DFT results

Compound  Space group  System  Functional  Remark  Result
Ru₇Au  C2/c, No. 15  middle pair  TPSS  -  DOS near EF (about ±0.4 eV) 0.968 states/eV per atom
MoSeTe  R3m, No. 160  two-dimensional crystal, 3-layer slab  HSE06@PBE  doubtful: the step to a band edge, which was taken from another method's bands, may not hold here  EA 4.79 eV
KIr4O8  I4/m  neutral Ir vacancy, 26-atom cell  DFT (PBE)  -  average outward breathing displacement of the defect's nearest neighbours 0.178 angstrom; largest host-atom relaxation distance 0.662 angstrom
In₄GaAs₂Bi₃  I4̄m2, No. 119  (100)-oriented surface, film 6.9 angstroms in thickness  DFT (PBE)  -  mean nearest-neighbor separation 2.769 angstrom; z_max − z_min of the slab's atomic positions 5.410 angstrom; min. internuclear distance 2.500 angstrom
barium zincate  P3₁21, No. 152  (101̄0)-oriented surface, film 6.8 angstroms in thickness  vdW-DF-C09  -  computed band gap 2.02 eV
B₈P₃N₅  Cm, No. 8  -  GFN1-xTB (tight binding)  -  hole eff. mass (directional harmonic avg.) 0.523 mₑ; Hill-averaged shear modulus GH 211.2 GPa; E_Hill 497.8 GPa; maximum zone-centre phonon frequency ω_max of the modelled cell 991.9 1/cm; ΔE_mix vs. P63mc BN and P63mc BP 414.3 meV atom⁻¹; isotropic Poisson ratio (VRH) 0.178
ordered Sn₀.₅Ge₀.₂₅Si₀.₂₅  P3m1, No. 156  point defect v_Si⁰ (next to 1 Ge and 3 Sn), periodic cell with 32 atoms  LAK  -  DOS near EF (about ±0.4 eV) 0.182 states/eV per atom
NaHg  Cmcm  (001) surface, 10.7 Å film  DFT (PBE)  -  work function φ 2.79 eV
V₄Co₂Ni₂SiGe₃  Fmm2, No. 42  -  BLYP  doubtful: it includes the strain energy of another functional's geometry  formation energy per atom -0.26 eV atom⁻¹
AlB₂P₃  P3m1, No. 156  point defect Pb_Al, 1 of 4 replaced  PBE0  doubtful  cell spin magnetic moment 0.500 Bohr magnetons; max. atomic spin moment ms 0.116 Bohr magnetons
α-molybdenum disilicide  I4/mmm, No. 139  (001)-oriented surface, film 7.9 angstroms in thickness  WC  doubtful: it includes the strain energy of another functional's geometry  specific surface energy 2.47 J/m^2
Ga₂Al₂PN₃  I4̄2m, No. 121  -  DFT-LDA  -  formation energy per atom -0.86 eV atom⁻¹
Tl₂VCS  P6̄m2, No. 187  (112̄0)-oriented surface, film 6.8 angstroms in thickness  PW91  -  computed band gap 0.00 eV
Ag4Al3GaSe4Te4  C2  -  DFT (PBEsol)  -  hole eff. mass (directional harmonic avg.) 0.216 mₑ; ΔE_mix vs. I212121 AgAlSeTe and I212121 AgGaSeTe 0.508 meV atom⁻¹
beta-Ge3N4  P63/m  neutral N vacancy (site 2 of 2), 28-atom cell  DFT (PBE)  doubtful  cell spin magnetic moment 0.391 Bohr magnetons; max. atomic spin moment ms 0.139 Bohr magnetons
GeSi2C2Sn  P3m1  (11-20) surface, 7.1 Å film  PBE+D3(BJ)  doubtful: it includes the strain energy of another functional's geometry  specific surface energy 1.12 J/m^2
chromium(II) fluoride  P2₁/c, No. 14  (010)-oriented surface, film 6.9 angstroms in thickness  PBEsol+U  -  max. atomic spin moment ms 3.746 Bohr magnetons
Zr₃CN₂  P1̄, No. 2  point defect Si_C, 1 of 4 replaced  r2SCAN meta-GGA  -  DOS near EF (about ±0.4 eV) 0.287 states/eV per atom
rock-salt lead selenide  -  point defect Sb_Pb, 1 of 16 replaced  DFT (PBEsol)  -  computed HOMO-LUMO gap 0.000 eV
NbWS3Se  -  sheet  GFN1-xTB (tight binding)  -  DOS near EF (about ±0.4 eV) 0.556 states/eV per atom
sodium lutetium sulfide  R3̄m, No. 166  (112̄0)-oriented surface, film 5.8 angstroms in thickness  r2SCAN meta-GGA  -  EA 2.61 eV
CrB-type calcium monosilicide  -  (001)-oriented surface, film 9.7 angstroms in thickness  DFT (PBE)  doubtful  DOS near EF (about ±0.2 eV) 0.248 states/eV per atom
MoSi2-type AlAu₂  -  -  DFT (PBEsol)  -  DOS near EF (about ±0.2 eV) 0.233 states/eV per atom; average electron speed at the Fermi level 11.65 10⁵ m/s
fluorite-type cobalt disilicide  Fm3̄m, No. 225  point defect Ni_Co, 1 of 8 replaced  DFT (PBE)  -  a-axis lattice constant 5.364 angstrom; average nearest-neighbor distance at the 8-coordinate dopant site 2.348 angstrom; ΔV/V (per-atom volumes) 0.337 %